r²SCAN-L predicts that NbMo3Se7Te (P3m1) (+1% biaxial strain in the (0001) plane) (remark: doubtful: the average over energy may be far from the value at the Fermi level itself, and can even change the other way) has a density of states within about 0.4 eV of the Fermi energy of 0.258 states/eV per atom.